rhombohedral bismuth ruthenium iron oxide Bi2RuFeO6 (#146), +3% biaxial strain in the (0001) plane, other dimensions held
functional: DFT (r2SCAN)
density of states within about 0.2 eV of the Fermi energy: 0.629 states/eV per atom
spin polarization near the Fermi level: 1.77 %
largest atomic spin magnetic moment: 3.931 μB

orthorhombic intermetallic Fe2Pt3Ni3 (#65), at 20 GPa
functional: PW91
density of states within about 0.2 eV of the Fermi energy: 0.918 states/eV per atom
spin polarization near the Fermi level: -52.84 %
largest atomic spin magnetic moment: 2.935 μB

trigonal SnSiGe2 (#156), -2% biaxial strain in the (0001) plane
functional: rSCAN
density of states within about 0.2 eV of the Fermi energy: 0.072 states/eV per atom

monoclinic GeC (#8)
functional: revPBE
remark: doubtful
density of states within about 0.2 eV of the Fermi energy: 0.056 states/eV per atom